Calculated properties

BEEF-vdW run on Al2Ga6P7Sb (P1), In dopant on an Al site (next to 2 P and 2 Sb), 1 in 4 (remark: doubtful: it includes the strain energy of another functional's geometry) finished: substitution energy = 1.0 eV
PBEsol run on PbAgSeF (P4/nmm), (100) surface, 4.1 Å film finished: surface energy = 0.4 J/m2
r2SCAN+D3(BJ) run on Ga2SeS (P-3m1), sheet, 3 layers (remark: doubtful) finished: electron affinity = 3.6 eV
LDA run on SnAg4Pd, slab model of the (100) surface, about 9 Å thick (on the ordered crystal's own axes) (remark: doubtful) finished: density of states within about 0.2 eV of the Fermi level = 0.237 states/eV per atom